{"compound": "AlSb", "space_group": "F-43m", "system": "+4.5% biaxial strain parallel to (111), zero out-of-plane strain", "method": "PBE", "theoretical band gap [eV]": 0.5, "measured": "unstrained AlSb (sphalerite, F-43m): band gap 1.6 eV (298 K)"}
{"compound": "ordered GaP0.5As0.5", "space_group": "P3m1", "system": "(10-10)-plane biaxial strain: -1%", "method": "PBEsol", "theoretical smallest direct gap [eV]": 0.738, "measured": "GaP0.5As0.5 (alloy, F-43m): smallest direct gap 2.04 eV (polycrystal, 1e+17 carriers per cm³, 300 K, electroreflectance)"}
{"compound": "CrCoBr4", "space_group": "Cmmm", "method": "SevenNet-l3i5 (machine-learned potential)", "remark": "without LO-TO splitting", "top optical phonon [cm⁻¹]": 286}
{"compound": "hcp Nb", "method": "MACE-MPA-0 (machine-learned potential)", "lowest optical phonon at the zone centre (negative if imaginary) [cm⁻¹]": -62.47}
{"compound": "ZrTa8AlC6", "space_group": "P-6m2", "method": "PBEsol", "volume [Å³ per atom]": 13}
{"compound": "Co2NiCu", "space_group": "I4/mmm", "method": "PBE", "density of states within about 0.2 eV of the Fermi level [states/eV per atom]": 1.121, "mean Fermi velocity [10⁵ m/s]": 2.716, "spin polarisation near the Fermi level [%]": -71.38, "largest spin moment on one atom [μB]": 1.661}
{"compound": "TiTaNbC3", "space_group": "I4mm", "system": "(001)-plane biaxial strain: -1.6%", "method": "CHGNet 0.3.0 (machine-learned potential)", "volume [Å³ per atom]": 11}
{"compound": "Na2CuF4", "space_group": "P21/c", "method": "PBE+U", "largest spin moment on one atom [μB]": 0.823}
{"compound": "MgI2", "space_group": "R-3m", "system": "-2.4% biaxial strain parallel to (0001), zero out-of-plane strain", "method": "SevenNet-l3i5+D3(BJ) (machine-learned potential)", "energy relative to the unstrained cell [meV/atom]": 7.804, "mean in-plane stress, positive in tension [GPa]": -1.627}
{"compound": "PbIrPAs", "space_group": "P3m1", "method": "r2SCAN", "volume [Å³ per atom]": 25}
{"compound": "SnSi2Ge3", "space_group": "P3m1", "system": "uniaxial strain ε = -2% along [0001]", "method": "PBEsol", "volume [Å³ per atom]": 23}
{"compound": "WO3", "space_group": "Pm-3m", "system": "+3% uniaxial strain along [111], other dimensions held", "method": "PBE", "lowest optical phonon at the zone centre (negative if imaginary) [cm⁻¹]": -339.9}
{"compound": "ordered ZnS0.5Se0.5", "space_group": "P3m1", "method": "PBE", "volume [Å³ per atom]": 22}
{"compound": "KLaTi2O6", "space_group": "I-42m", "system": "(001)-plane biaxial strain: +0.8%", "method": "PBE", "energy relative to the unstrained cell [meV/atom]": 1.300, "mean in-plane stress, positive in tension [GPa]": 2.379}
{"compound": "ZrO2", "space_group": "P42/nmc", "method": "GW (G0W0@LDA)", "theoretical band gap [eV]": 5.7, "measured": "band gap 5.8 eV (tetragonal)"}
{"compound": "Ba3Al3SiGe2", "space_group": "R32", "method": "PBE+D3", "density of states within about 0.2 eV of the Fermi level [states/eV per atom]": 0.552}
{"compound": "LiScTa", "space_group": "P63/mmc", "method": "PET-OMat-S (machine-learned potential)", "lowest optical phonon at the zone centre (negative if imaginary) [cm⁻¹]": 85.28}
{"compound": "Cs2HfS3", "space_group": "P21/m", "system": "uniaxial strain ε = -0.75% along [001]", "method": "WC", "theoretical band gap [eV]": 1.4}
{"compound": "In2GaTe3", "space_group": "P-3m1", "method": "PBEsol", "lattice constant a [Å]": 4.260, "lattice constant c [Å]": 10.46, "density [g/cm³]": 6.890, "mean distance to the nearest neighbour [Å]": 2.998}
{"compound": "Ba2RuSnO6", "space_group": "P4/mmm", "system": "(001)-plane biaxial strain: -1%", "method": "MACE-MPA-0 (machine-learned potential)", "volume [Å³ per atom]": 14}
{"compound": "MnPtSn", "space_group": "P42/mmc", "method": "r2SCAN", "energy of formation [eV per atom]": -0.5}
{"compound": "ordered Hf0.4Ti0.6N", "space_group": "Immm", "system": "(001)-plane biaxial strain: -0.8%", "method": "r2SCAN", "theoretical band gap [eV]": 0.0}
{"compound": "ordered Ge0.25Si0.75", "space_group": "Imm2", "system": "(010)-plane biaxial strain: +1.5%", "method": "PBEsol", "lowest optical phonon at the zone centre (negative if imaginary) [cm⁻¹]": 71.77}
{"compound": "TiV2NbO8", "space_group": "C2/m", "method": "PBEsol", "density of states within about 0.4 eV of the Fermi level [states/eV per atom]": 0.489, "spin polarisation near the Fermi level [%]": 91.38, "largest spin moment on one atom [μB]": 1.323}